Relaxed structures from a DFT study of interstitial Na at the perfect screw dislocation in Ge (Fd-3m)

They can include metastable forms and reference structures, such as a clean host or a free molecule. Learned potentials proposed many of the starting structures, and made any amorphous part.

The defect in the dipole's cell (Ge576Na, charge +1), relaxed in r2SCAN:
577
Lattice="21.2816 -19.7002 2.0054 20.7081 19.7002 -2.014 0 0 16.0607" pbc="T T T"
Ge 30.145 10.287 -0.943
Ge 13.864 6.897 -0.662
Ge 27.805 7.038 -0.697
Ge 13.867 9.355 -0.733
Ge 27.819 9.49 -0.727
Ge 16.186 10.19 -0.587
Ge 16.188 12.648 -0.566
Ge 25.482 13.592 -0.592
Ge 18.548 6.128 -0.482
Ge 25.496 6.192 -0.515
Ge 20.86 6.976 -0.46
Ge 20.851 9.435 -0.516
Ge 23.167 10.283 -0.546
Ge 23.163 12.744 -0.512
Ge 18.5 13.497 -0.487
Ge 25.488 3.735 -0.37
Ge 18.481 15.955 -0.372
Ge 23.193 2.877 -0.297
Ge 18.582 3.671 -0.333
Ge 20.787 16.812 -0.337
Ge 20.727 19.267 -0.1
Ge 27.871 -0.395 0.04
Ge 16.448 0.372 -0.029
Ge 40.827 0.392 -0.045
Ge 14.191 -0.481 0.05
Ge 5.844 0.472 0.07
Ge 36.127 3.593 0.063
Ge 32.278 3.849 0.209
Ge 25.748 -3.673 0.416
Ge 14.115 -2.944 0.377
Ge 30.088 0.546 0.359
Ge 5.723 2.92 0.352
Ge 28.066 -2.828 0.56
Ge 8.054 3.668 0.616
Ge 11.834 -3.874 0.675
Ge 8.048 6.147 0.721
Ge 11.82 -6.293 0.764
Ge 30.455 -6.973 0.86
Ge 10.357 9.417 1
Ge 9.459 -6.958 1.108
Ge 10.361 6.949 1.083
Ge 31.247 7.181 1.116
Ge 31.304 9.591 1.065
Ge 32.768 -6.164 1.204
Ge 12.693 10.193 1.223
Ge 32.754 -3.679 1.29
Ge 28.931 6.317 1.328
Ge 26.661 10.302 1.329
Ge 7.064 -2.772 1.439
Ge 12.756 2.792 1.401
Ge 15.049 6.099 1.396
Ge 17.362 9.387 1.436
Ge 24.339 9.471 1.449
Ge 26.666 12.768 1.368
Ge 15.001 13.497 1.405
Ge 35.079 -2.905 1.505
Ge 28.758 3.894 1.476
Ge 17.369 6.93 1.497
Ge 24.337 7.012 1.501
Ge 19.676 10.234 1.487
Ge 19.669 12.692 1.515
Ge 21.982 13.539 1.517
Ge 4.751 -3.641 1.556
Ge 15.072 3.638 1.552
Ge 22.027 6.161 1.56
Ge 21.956 15.996 1.64
Ge 10.759 -0.57 1.671
Ge 34.968 -0.43 1.741
Ge 19.749 2.846 1.713
Ge 26.552 2.909 1.685
Ge 22.049 3.701 1.704
Ge 26.617 0.441 1.944
Ge 37.305 0.359 1.89
Ge 17.539 -0.461 2.041
Ge 24.363 -0.416 2.014
Ge 2.3 0.433 1.96
Ge 12.975 0.365 1.965
Ge 19.839 0.393 1.992
Ge 6.983 -0.338 2.099
Ge 20.079 -16.853 2.225
Ge 37.166 2.805 2.161
Ge 22.374 -15.991 2.269
Ge 22.227 -3.713 2.308
Ge 17.595 -2.917 2.281
Ge 22.33 -13.533 2.414
Ge 19.95 -7.014 2.438
Ge 22.264 -6.17 2.448
Ge 15.288 -3.756 2.387
Ge 24.532 -2.86 2.355
Ge 4.558 3.738 2.368
Ge 15.342 -13.65 2.547
Ge 17.661 -12.786 2.46
Ge 24.641 -12.689 2.496
Ge 17.644 -10.321 2.523
Ge 24.634 -10.23 2.536
Ge 19.963 -9.474 2.476
Ge 15.301 -6.211 2.529
Ge 26.951 -6.928 2.617
Ge 10.625 -2.891 2.622
Ge 26.95 -9.385 2.678
Ge 29.298 -3.657 2.692
Ge 9.211 3.006 2.749
Ge 32.259 3.919 2.738
Ge 12.969 -9.476 2.765
Ge 12.986 -7.03 2.76
Ge 29.288 -6.131 2.807
Ge 9.11 0.598 3.037
Ge 30.075 0.635 2.996
Ge 32.463 6.319 3.017
Ge 30.13 10.351 3.128
Ge 33.973 -7.051 3.209
Ge 8.289 -6.115 3.195
Ge 11.551 6.11 3.163
Ge 8.312 -3.644 3.29
Ge 31.607 -2.886 3.329
Ge 30.036 3.055 3.35
Ge 11.56 3.639 3.31
Ge 13.861 9.395 3.284
Ge 27.812 9.518 3.337
Ge 13.872 6.929 3.359
Ge 27.792 7.062 3.382
Ge 16.186 10.212 3.414
Ge 16.176 12.673 3.424
Ge 25.479 13.58 3.414
Ge 36.265 -3.733 3.516
Ge 18.543 6.117 3.531
Ge 25.485 6.209 3.523
Ge 20.85 9.427 3.496
Ge 23.165 10.275 3.469
Ge 23.163 12.734 3.5
Ge 18.494 13.509 3.52
Ge 38.583 -2.915 3.642
Ge 3.551 -2.842 3.621
Ge 16.262 2.81 3.622
Ge 20.855 6.969 3.555
Ge 18.474 15.97 3.632
Ge 18.573 3.66 3.683
Ge 25.455 3.752 3.684
Ge 20.781 16.819 3.673
Ge 23.178 2.884 3.758
Ge 38.536 -0.456 3.857
Ge 27.953 -0.34 3.901
Ge 33.934 0.404 3.888
Ge 40.839 0.396 3.932
Ge 20.709 19.275 3.93
Ge 3.391 -0.398 3.956
Ge 20.996 -0.433 4.033
Ge 16.31 0.364 3.994
Ge 23.275 0.428 4.01
Ge 5.647 0.456 4.047
Ge 13.992 -0.494 4.102
Ge 23.54 -16.815 4.246
Ge 18.806 -16.036 4.216
Ge 18.76 -3.741 4.307
Ge 21.064 -2.888 4.284
Ge 31.746 -0.565 4.289
Ge 36.034 3.653 4.284
Ge 18.834 -13.58 4.44
Ge 21.152 -12.732 4.431
Ge 18.787 -6.198 4.44
Ge 25.736 -3.649 4.427
Ge 14.114 -2.941 4.393
Ge 33.697 2.84 4.406
Ge 5.732 2.918 4.364
Ge 25.812 -13.507 4.505
Ge 21.137 -10.27 4.485
Ge 16.476 -9.495 4.548
Ge 23.457 -9.426 4.528
Ge 16.473 -7.035 4.521
Ge 23.448 -6.964 4.481
Ge 28.052 -2.782 4.545
Ge 14.139 -12.789 4.631
Ge 25.768 -6.117 4.578
Ge 28.132 -12.691 4.684
Ge 14.158 -10.331 4.703
Ge 28.129 -10.234 4.7
Ge 11.779 -3.68 4.654
Ge 8.005 3.857 4.669
Ge 11.774 -6.156 4.772
Ge 8.004 6.276 4.751
Ge 30.463 -6.99 4.881
Ge 30.457 -9.451 4.955
Ge 10.363 9.423 5.015
Ge 10.358 6.963 5.091
Ge 31.298 7.062 5.073
Ge 31.329 9.504 5.065
Ge 9.444 -6.903 5.172
Ge 32.816 -6.296 5.204
Ge 32.823 -3.874 5.269
Ge 28.998 6.192 5.334
Ge 12.691 10.206 5.267
Ge 7.077 -2.817 5.426
Ge 12.77 2.754 5.449
Ge 15.048 6.085 5.408
Ge 17.361 9.388 5.439
Ge 26.636 10.336 5.359
Ge 26.644 12.789 5.4
Ge 15.016 13.473 5.426
Ge 35.1 -2.926 5.53
Ge 28.956 3.713 5.467
Ge 17.368 6.927 5.509
Ge 24.325 7.019 5.53
Ge 24.327 9.478 5.475
Ge 19.678 10.235 5.498
Ge 19.672 12.695 5.52
Ge 21.988 13.544 5.526
Ge 4.759 -3.662 5.558
Ge 15.083 3.618 5.573
Ge 22.017 6.167 5.583
Ge 21.966 16.004 5.645
Ge 9.081 0.546 5.677
Ge 19.733 2.849 5.739
Ge 26.651 2.922 5.679
Ge 22.029 3.709 5.738
Ge 35.184 -0.45 5.801
Ge 37.451 0.37 5.925
Ge 26.811 0.47 5.926
Ge 17.533 -0.465 6.009
Ge 6.865 -0.388 5.963
Ge 24.498 -0.399 6.024
Ge 2.301 0.43 6.018
Ge 19.815 0.394 5.984
Ge 12.858 0.321 6.131
Ge 20.013 -16.85 6.192
Ge 37.264 2.815 6.222
Ge 22.335 -16 6.252
Ge 22.241 -3.698 6.327
Ge 17.586 -2.919 6.288
Ge 22.328 -13.543 6.424
Ge 15.282 -3.766 6.406
Ge 24.552 -2.845 6.38
Ge 4.551 3.735 6.362
Ge 17.654 -12.761 6.473
Ge 24.643 -12.699 6.509
Ge 17.647 -10.301 6.539
Ge 24.63 -10.24 6.549
Ge 19.966 -9.461 6.494
Ge 19.957 -7.002 6.457
Ge 15.3 -6.222 6.535
Ge 22.273 -6.158 6.465
Ge 15.332 -13.595 6.582
Ge 26.946 -6.958 6.623
Ge 9.214 2.87 6.613
Ge 12.971 -9.49 6.743
Ge 26.956 -9.424 6.684
Ge 12.977 -7.031 6.722
Ge 29.266 -3.669 6.672
Ge 32.486 3.649 6.683
Ge 29.27 -6.14 6.813
Ge 10.626 -3.02 6.79
Ge 31.728 -0.618 6.924
Ge 32.522 6.122 6.931
Ge 10.728 -0.612 7.064
Ge 30.154 10.284 7.127
Ge 8.262 -6.097 7.247
Ge 31.621 -3.03 7.201
Ge 11.529 6.103 7.17
Ge 33.974 -7.037 7.275
Ge 11.518 3.63 7.292
Ge 27.81 7.051 7.337
Ge 13.868 9.356 7.293
Ge 27.82 9.5 7.316
Ge 8.27 -3.635 7.356
Ge 30.191 2.889 7.429
Ge 13.865 6.898 7.366
Ge 16.188 10.187 7.426
Ge 16.193 12.642 7.434
Ge 25.476 13.597 7.449
Ge 36.289 -3.771 7.521
Ge 25.505 6.199 7.527
Ge 20.848 9.439 7.518
Ge 23.163 10.288 7.493
Ge 23.158 12.749 7.524
Ge 18.503 13.494 7.533
Ge 3.571 -2.845 7.624
Ge 18.546 6.133 7.552
Ge 20.858 6.98 7.579
Ge 18.49 15.952 7.642
Ge 38.594 -2.924 7.664
Ge 16.276 2.818 7.654
Ge 18.577 3.675 7.71
Ge 25.514 3.741 7.685
Ge 20.794 16.811 7.683
Ge 33.882 0.3 7.792
Ge 23.213 2.886 7.758
Ge 38.56 -0.47 7.914
Ge 20.744 19.266 7.915
Ge 3.534 -0.396 7.974
Ge 20.976 -0.431 8.024
Ge 27.849 -0.395 8.044
Ge 16.448 0.372 8.005
Ge 23.276 0.428 7.98
Ge 40.839 0.395 7.97
Ge 14.192 -0.481 8.084
Ge 5.851 0.466 8.095
Ge 23.526 -16.811 8.24
Ge 18.868 -16.024 8.248
Ge 18.753 -3.735 8.318
Ge 21.059 -2.885 8.296
Ge 30.069 0.548 8.31
Ge 36.112 3.624 8.324
Ge 18.84 -13.57 8.446
Ge 21.155 -12.727 8.44
Ge 25.747 -3.671 8.443
Ge 14.116 -2.945 8.41
Ge 5.73 2.915 8.367
Ge 25.813 -13.508 8.527
Ge 21.142 -10.269 8.497
Ge 23.459 -9.427 8.541
Ge 16.465 -7.037 8.538
Ge 23.449 -6.968 8.496
Ge 18.78 -6.194 8.455
Ge 33.812 2.724 8.483
Ge 16.473 -9.497 8.569
Ge 25.769 -6.133 8.589
Ge 28.067 -2.826 8.585
Ge 8.058 3.665 8.637
Ge 14.145 -12.778 8.65
Ge 28.125 -12.671 8.749
Ge 14.144 -10.31 8.721
Ge 28.124 -10.218 8.745
Ge 11.835 -3.877 8.71
Ge 8.048 6.144 8.749
Ge 11.822 -6.296 8.799
Ge 30.459 -6.981 8.888
Ge 30.461 -9.447 8.971
Ge 31.356 6.941 9.04
Ge 10.357 9.411 9.03
Ge 10.36 6.945 9.113
Ge 31.365 9.415 9.057
Ge 9.464 -6.961 9.173
Ge 32.775 -6.183 9.235
Ge 32.782 -3.706 9.323
Ge 28.991 6.284 9.32
Ge 12.692 10.183 9.254
Ge 12.75 2.791 9.433
Ge 29.003 3.866 9.394
Ge 15.045 6.101 9.427
Ge 26.665 10.298 9.369
Ge 26.665 12.766 9.407
Ge 15.025 13.43 9.43
Ge 35.132 -2.995 9.539
Ge 7.061 -2.773 9.484
Ge 17.363 6.937 9.528
Ge 24.348 7.012 9.54
Ge 17.355 9.395 9.464
Ge 24.34 9.472 9.487
Ge 19.67 10.238 9.519
Ge 19.663 12.695 9.545
Ge 21.974 13.544 9.549
Ge 4.745 -3.637 9.593
Ge 15.064 3.639 9.585
Ge 22.034 6.163 9.598
Ge 10.756 -0.571 9.706
Ge 26.721 2.91 9.677
Ge 22.064 3.702 9.749
Ge 21.949 16 9.673
Ge 35.062 -0.56 9.772
Ge 19.757 2.849 9.754
Ge 37.362 0.345 9.926
Ge 24.377 -0.406 10.043
Ge 2.313 0.433 9.979
Ge 12.973 0.364 9.997
Ge 19.84 0.395 10.027
Ge 26.639 0.444 9.97
Ge 17.54 -0.462 10.075
Ge 6.978 -0.338 10.137
Ge 20.085 -16.847 10.202
Ge 37.389 2.803 10.205
Ge 22.38 -15.987 10.263
Ge 22.234 -3.707 10.337
Ge 17.594 -2.92 10.313
Ge 22.326 -13.531 10.438
Ge 15.286 -3.765 10.419
Ge 24.54 -2.854 10.383
Ge 4.571 3.738 10.379
Ge 17.665 -12.771 10.49
Ge 24.64 -12.689 10.522
Ge 19.968 -9.468 10.508
Ge 19.954 -7.008 10.468
Ge 22.268 -6.164 10.478
Ge 15.344 -13.613 10.591
Ge 17.65 -10.311 10.555
Ge 24.634 -10.229 10.564
Ge 26.954 -6.929 10.644
Ge 15.3 -6.222 10.56
Ge 26.951 -9.387 10.706
Ge 29.312 -3.663 10.714
Ge 10.622 -2.894 10.655
Ge 32.652 3.549 10.748
Ge 12.986 -9.506 10.789
Ge 12.987 -7.054 10.789
Ge 29.292 -6.137 10.833
Ge 9.202 3.005 10.779
Ge 30.102 0.562 10.947
Ge 32.576 6.058 10.966
Ge 9.106 0.597 11.072
Ge 30.179 10.232 11.125
Ge 33.977 -7.066 11.244
Ge 8.293 -6.127 11.245
Ge 11.547 6.108 11.194
Ge 8.312 -3.65 11.335
Ge 30.215 2.958 11.297
Ge 11.551 3.638 11.341
Ge 13.858 9.392 11.319
Ge 31.631 -2.909 11.353
Ge 13.868 6.926 11.391
Ge 27.844 7.017 11.39
Ge 27.837 9.478 11.356
Ge 25.473 13.581 11.445
Ge 36.318 -3.831 11.531
Ge 25.522 6.194 11.546
Ge 20.844 9.431 11.527
Ge 16.185 10.202 11.457
Ge 23.159 10.278 11.5
Ge 16.179 12.658 11.475
Ge 23.156 12.737 11.532
Ge 18.537 6.123 11.562
Ge 20.851 6.972 11.584
Ge 18.493 13.502 11.559
Ge 38.609 -2.941 11.669
Ge 3.543 -2.838 11.655
Ge 16.255 2.809 11.651
Ge 18.564 3.663 11.711
Ge 25.561 3.735 11.682
Ge 18.475 15.96 11.675
Ge 20.779 16.817 11.714
Ge 23.247 2.883 11.777
Ge 38.588 -0.485 11.882
Ge 27.977 -0.363 11.915
Ge 34.078 0.206 11.9
Ge 3.386 -0.394 11.989
Ge 16.306 0.362 12.025
Ge 23.292 0.427 12.042
Ge 40.881 0.385 11.958
Ge 20.711 19.271 11.976
Ge 13.988 -0.5 12.133
Ge 21.006 -0.43 12.064
Ge 5.641 0.46 12.081
Ge 23.559 -16.813 12.244
Ge 18.959 -16.028 12.246
Ge 18.763 -3.741 12.337
Ge 21.07 -2.886 12.314
Ge 31.796 -0.578 12.267
Ge 36.317 3.636 12.27
Ge 14.111 -2.949 12.423
Ge 5.719 2.922 12.396
Ge 18.846 -13.574 12.47
Ge 25.813 -13.507 12.53
Ge 21.161 -12.723 12.463
Ge 21.145 -10.264 12.516
Ge 23.452 -6.962 12.51
Ge 18.789 -6.199 12.471
Ge 25.741 -3.652 12.454
Ge 34.16 2.578 12.522
Ge 16.483 -9.501 12.586
Ge 23.463 -9.423 12.558
Ge 16.475 -7.04 12.553
Ge 25.772 -6.118 12.606
Ge 28.061 -2.798 12.568
Ge 14.177 -12.804 12.67
Ge 28.132 -12.693 12.711
Ge 14.167 -10.345 12.74
Ge 28.127 -10.237 12.729
Ge 11.776 -3.694 12.683
Ge 7.996 3.857 12.701
Ge 11.777 -6.174 12.796
Ge 8.001 6.275 12.782
Ge 30.459 -6.999 12.911
Ge 30.454 -9.458 12.985
Ge 10.36 9.422 13.048
Ge 31.376 6.915 13.129
Ge 10.354 6.962 13.123
Ge 31.373 9.407 13.091
Ge 9.469 -6.985 13.186
Ge 32.812 -6.313 13.238
Ge 32.826 -3.896 13.305
Ge 12.687 10.203 13.302
Ge 15.045 6.083 13.44
Ge 29.025 6.152 13.369
Ge 26.646 10.318 13.37
Ge 26.65 12.774 13.417
Ge 35.158 -3.091 13.542
Ge 7.069 -2.809 13.455
Ge 12.762 2.753 13.479
Ge 29.027 3.66 13.5
Na 31.882 4.021 13.473
Ge 17.364 6.928 13.544
Ge 24.334 7.01 13.543
Ge 17.357 9.389 13.482
Ge 24.332 9.47 13.494
Ge 19.675 10.235 13.533
Ge 15.015 13.453 13.487
Ge 4.752 -3.659 13.592
Ge 15.076 3.616 13.603
Ge 22.022 6.164 13.602
Ge 19.67 12.695 13.559
Ge 21.984 13.545 13.561
Ge 9.076 0.548 13.711
Ge 26.696 2.881 13.718
Ge 22.042 3.706 13.738
Ge 21.962 16.005 13.685
Ge 35.29 -0.682 13.791
Ge 19.741 2.847 13.751
Ge 37.492 0.334 13.933
Ge 17.533 -0.467 14.036
Ge 6.857 -0.382 13.998
Ge 19.815 0.392 14.009
Ge 26.847 0.436 13.961
Ge 24.515 -0.405 14.055
Ge 2.3 0.431 14.059
Ge 20.138 -16.859 14.211
Ge 12.854 0.32 14.16
Ge 37.494 2.802 14.21
Ge 22.417 -15.997 14.275
Ge 17.585 -2.922 14.318
Ge 15.28 -3.771 14.436
Ge 22.246 -3.699 14.356
Ge 24.559 -2.851 14.41
Ge 4.553 3.738 14.408
Ge 22.342 -13.54 14.453
Ge 17.667 -12.764 14.519
Ge 24.652 -12.694 14.538
Ge 19.973 -9.461 14.527
Ge 19.96 -7.002 14.488
Ge 22.276 -6.158 14.495
Ge 15.35 -13.621 14.629
Ge 17.655 -10.304 14.577
Ge 24.636 -10.237 14.579
Ge 15.299 -6.229 14.566
Ge 9.205 2.872 14.648
Ge 26.96 -9.423 14.714
Ge 26.947 -6.958 14.653
Ge 29.262 -3.67 14.701
Ge 12.983 -9.5 14.771
Ge 12.974 -7.038 14.753
Ge 29.269 -6.14 14.842
Ge 10.625 -3.023 14.814
Ge 31.707 -0.599 14.906
Ge 10.725 -0.614 15.091
Ge 8.267 -6.115 15.24
Ge 31.609 -3.011 15.217
Ge 34.052 2.583 15.17
Ge 11.527 6.103 15.202
Ge 33.968 -7.04 15.313
Ge 11.513 3.63 15.324
Ge 32.496 6.212 15.272
Ge 8.272 -3.648 15.366
Ge 36.288 -3.797 15.599
Ge 33.94 0.187 15.623
Ge 38.588 -2.933 15.708
Ge 3.566 -2.842 15.659
Ge 16.278 2.817 15.677
Ge 30.038 2.925 15.712
Ge 38.547 -0.479 15.956
Ge 3.528 -0.394 16.015
Ge 20.975 -0.435 16.05
Ge 23.276 0.421 16.004
Ge 23.533 -16.811 16.297
Ge 19.033 -16.027 16.259
Ge 18.752 -3.737 16.348
Ge 21.059 -2.889 16.324
Ge 18.867 -13.578 16.481
Ge 21.171 -12.721 16.473
Ge 21.151 -10.266 16.529
Ge 23.451 -6.967 16.527
Ge 18.779 -6.197 16.485
Ge 25.814 -13.505 16.56
Ge 16.47 -9.499 16.603
Ge 23.465 -9.424 16.572
Ge 16.463 -7.039 16.571
Ge 25.77 -6.133 16.621
Ge 14.127 -12.777 16.717
Ge 28.126 -12.668 16.781
Ge 14.135 -10.304 16.759
Ge 28.125 -10.215 16.777
Ge 30.46 -9.441 17.003
